Calculated properties

We ran RPBE-D3//r2SCAN+rVV10 on CH4 on GaAs(100)-(2×2) whose outermost layer consists of As-S pairs (0.78 intact molecules per nm²) (remark: not checked against measurements) and found that its adsorption energy, defined as E(adsorbate/surface) − E(surface) − E(free adsorbate) is -0.19 eV. We ran rev-vdW-DF2 on the cyclo[C(CH2CH3)CH2CH2CH2CH] surface species on iridium (100) (remark: this method missed its lab check) and found that its energy of adsorption (negative = exothermic) is -1.82 eV and its formation energy w.r.t. CH4(g) + H2(g) is 4.06 eV. When SiH2I2/Si-terminated Mo3Si(110) with an Cl precoverage of 8.9 nm⁻² (surface cell area 1.35 nm²) is calculated with r2SCAN+rVV10//rev-vdW-DF2 (remark: the same calculation in rev-vdW-DF2 missed its lab check on clean surfaces; it may split as it lands), the energy of adsorption (negative = exothermic) is -0.42 eV. When Rh(MeCp)(chd) adsorbed on Rh(100) (chd: 1,3-cyclohexadiene) is calculated with optB88-vdW//rev-vdW-DF2 (remark: the same calculation in rev-vdW-DF2 missed its lab check; an adsorbed state has a lower form, perhaps behind a barrier), the energy of adsorption (negative = exothermic) is -1.73 eV and the formation energy with Rh(s), CH4(g) and H2(g) as reference states is 11.36 eV. When RuCp2 adsorbed on bare 4H-SiC(11-20) (coverage 0.93 per nm², intact) is calculated with HSE06-D3//r2SCAN+rVV10 (remark: the same calculation in r2SCAN+rVV10 missed its lab check; partly dissociated, with a bond stretched by over 18%), the adsorption energy, defined as E(adsorbate/surface) − E(surface) − E(free adsorbate) is -3.44 eV. When Mo(C6H6)2 adsorbed on Mo(110) precovered with 9.1 CO per nm² (1.75 nm² cell) is calculated with optB88-vdW//rev-vdW-DF2 (remark: the same calculation in rev-vdW-DF2 missed its lab check on clean surfaces; the program warned about an electronic state), the energy of adsorption (negative = exothermic) is -2.17 eV and the E_ads − E_ads(clean surface), positive if weaker is -0.31 eV. When WF6 adsorbed on hydroxylated monoclinic ZrO2(-111), with 2.3 terminal OH, 2.3 bridging OH and 2.3 H2O per nm² (0.75 intact molecules per nm²) is calculated with HSE06-D3//r2SCAN+rVV10 (remark: not checked against measurements; partly dissociated, with a bond stretched by over 18%; a bond of the surface opens), the adsorption energy, defined as E(adsorbate/surface) − E(surface) − E(free adsorbate) is -2.65 eV. We ran RPBE-D3//r2SCAN+rVV10 on CoCp2 adsorbed on Si(111), with one Cl on each top Si atom (0.87 intact molecules per nm²) (remark: not checked against measurements; the gap nearly closes, so it's sensitive to the cell and method) and found that its adsorption energy, defined as E(adsorbate/surface) − E(surface) − E(free adsorbate) is -0.85 eV. We ran rev-vdW-DF2 on HF on Ru/Si-terminated RuSi(110) (CsCl type) with 14.4 F/nm² precoverage (surface cell area 0.97 nm²) (remark: this method missed its lab check on clean surfaces; the surface itself rearranges; the layer rearranges into a lower form than its reference; an adsorbed state may be short-lived; the layer has a lower arrangement that the search missed; the search may have missed a lower arrangement of the layer; may include a further rebuilding of the surface; the layer is metastable) and found that its energy of adsorption (negative = exothermic) is -0.31 eV. When AlH2(N(CH3)2) adsorbed on Al/Cu-terminated θ-CuAl2(101) is calculated with RPBE//rev-vdW-DF2 (remark: the same calculation in rev-vdW-DF2 missed its lab check), the energy of adsorption (negative = exothermic) is -1.04 eV and the energy of formation from Al(s), CH4(g), NH3(g) and H2(g) is 1.72 eV. When Si3H8 on Si-terminated TaSi2(10-12) with a preadsorbed N(CH3)2 density of 3.9 × 10¹⁴ cm⁻² (surface cell area 1.53 nm²) is calculated with r2SCAN+rVV10//rev-vdW-DF2 (remark: the same calculation in rev-vdW-DF2 missed its lab check on clean surfaces; an adsorbed state may be short-lived; it may split as it lands), the energy of adsorption (negative = exothermic) is -0.45 eV. We ran rev-vdW-DF2//r2SCAN+rVV10 on a substrate-free MoS2 monolayer with sulfur vacancies on 1/16 of its top-face S sites and adsorbed W(CO)6 (0.72 intact molecules per nm²) (remark: not checked against measurements; at best metastable, as a reacted form is lower in r2SCAN+rVV10) and found that its adsorption energy, defined as E(adsorbate/surface) − E(surface) − E(free adsorbate) is -0.40 eV. We ran RPBE-D3//r2SCAN+rVV10 on SiMe3(NMe2) adsorbed on GaN(10-10), with one NH2 on each top Ga and one H on each top N (coverage 1.01 per nm², intact) (remark: not checked against measurements) and found that its adsorption energy, defined as E(adsorbate/surface) − E(surface) − E(free adsorbate) is -0.60 eV. We ran RPBE//rev-vdW-DF2 on TiF4 adsorbed on Al-terminated γ-TiAl(110) precovered with 6.6 C2H5 per nm² (surface cell area 1.37 nm²) (remark: the same calculation in rev-vdW-DF2 missed its lab check on clean surfaces; the surface itself rearranges; the layer rearranges into a higher form than its reference, and a lower one may exist; may include a further rebuilding of the surface) and found that its energy of adsorption (negative = exothermic) is 1.59 eV and its E_ads − E_ads(clean surface), positive if weaker is 3.09 eV. When Ru(cod)(CO)3 adsorbed on Ru(0001) precovered with 7.5 CO per nm² (1.59 nm² cell, cod: 1,5-cyclooctadiene) is calculated with RPBE//rev-vdW-DF2 (remark: the same calculation in rev-vdW-DF2 missed its lab check on clean surfaces; a ligand is bound by another atom than usual), the energy of adsorption (negative = exothermic) is 0.88 eV and the E_ads − E_ads(clean surface), positive if weaker is 2.21 eV. We ran RPBE//rev-vdW-DF2 on AlH2(iPr-amd) adsorbed on Al-terminated NiAl(100) (iPr-amd: N,N'-diisopropylacetamidinate) (remark: the same calculation in rev-vdW-DF2 missed its lab check; some starts fell apart, so it may be short-lived) and found that its energy of adsorption (negative = exothermic) is -0.83 eV and its energy of formation from Al(s), CH4(g), NH3(g) and H2(g) is 7.11 eV. When Ru(EtCp)2 adsorbed on bare hexagonal La2O3(0001) (coverage 0.83 per nm², intact) is calculated with ωB97M-V//r2SCAN+rVV10 (remark: not checked against measurements), the adsorption energy, defined as E(adsorbate/surface) − E(surface) − E(free adsorbate) is -1.05 eV. We ran RPBE-D3//r2SCAN+rVV10 on MoCl5 on wurtzite ZnO(0001) hydroxylated with 5.6 bridging OH per square nanometre (0.92 intact molecules per nm²) (remark: not checked against measurements; partly dissociated, with a bond stretched by over 18%; the slab has an unscreened polarization field; at best metastable, as a reacted form is lower in r2SCAN+rVV10; a bond of the surface opens) and found that its adsorption energy, defined as E(adsorbate/surface) − E(surface) − E(free adsorbate) is -4.66 eV. When AlH(CH3)2 adsorbate on Ni2Al3(10-11), Al-terminated is calculated with RPBE//rev-vdW-DF2 (remark: the same calculation in rev-vdW-DF2 missed its lab check), the energy of adsorption (negative = exothermic) is -1.33 eV and the formation energy with Al(s), CH4(g) and H2(g) as reference states is 0.48 eV. When atomic I adsorbed on Ni/Si-terminated NiSi(111) precovered with 1.3 iPr-amd per nm² (1.54 nm² cell, iPr-amd: N,N'-diisopropylacetamidinate) is calculated with optB88-vdW//rev-vdW-DF2 (remark: the same calculation in rev-vdW-DF2 missed its lab check on clean surfaces; the layer rearranges into a higher form than its reference, and a lower one may exist), the energy of adsorption (negative = exothermic) is -2.63 eV. We ran HSE06-D3//r2SCAN+rVV10 on EtSH adsorbed on β-Si3N4(0001) with 6.0 Si-H and 6.0 NH per nm² (coverage 0.67 per nm², intact) (remark: not checked against measurements) and found that its adsorption energy, defined as E(adsorbate/surface) − E(surface) − E(free adsorbate) is -0.53 eV. When Cl on tetragonal WSi2(112), Si-terminated and precovered with 4.8 Cl adatoms/nm² (surface cell area 1.24 nm²) is calculated with RPBE//rev-vdW-DF2 (remark: the same calculation in rev-vdW-DF2 missed its lab check on clean surfaces; the surface itself rearranges), the energy of adsorption (negative = exothermic) is -2.30 eV and the E_ads − E_ads(clean surface), positive if weaker is 1.19 eV. We ran rev-vdW-DF2 on Si2H6 on the Si-terminated RhSi(011) surface (MnP type, axes b < a < c) with a precoverage of 8.8 Cl per nm² (surface cell area 1.58 nm²) (remark: this method missed its lab check on clean surfaces; an adsorbed state may be short-lived) and found that its energy of adsorption (negative = exothermic) is -0.31 eV. We ran ωB97M-V//r2SCAN+rVV10 on ZrCp(NMe2)3 adsorbed on amorphous Al2O3 with 7.2 F per nm² (coverage 0.45 per nm², intact) (remark: not checked against measurements; one small patch, and a learned potential made the glass; the surface is metastable, as it has a lower form; a bond of the surface opens) and found that its adsorption energy, defined as E(adsorbate/surface) − E(surface) − E(free adsorbate) is -2.54 eV.